Calculated properties

With r2SCAN+rVV10, we obtain for C5H13KN2O9P2 [P-1] a B/G of 2.70, a longitudinal wave velocity of 4.57 km/s, a transverse speed of sound of 2.27 km/s, a Debye velocity of 2.55 km/s, a Debye temperature of 360 K and a κ_min of 1.1 W/(m K).